Computed values

compound & symmetry & theory & result \\
\hline
TiTaFe3Si (titanium tantalum iron silicide) & #186 & r²SCAN & highest magnetic moment on any atom 2.04 μB; μ_0M 0.00 T; spin polarization ratio at the Fermi energy (absolute value) 0.0 %; energy by which FM order is favored over the best competing order -8 meV per magnetic atom \\
Ba2La2Mn4O11 (barium lanthanum manganese oxide) & #65 & r²SCAN+U & highest magnetic moment on any atom 3.31 μB; μ_0M 0.00 T; energy by which FM order is favored over the best competing order -9 meV per magnetic atom \\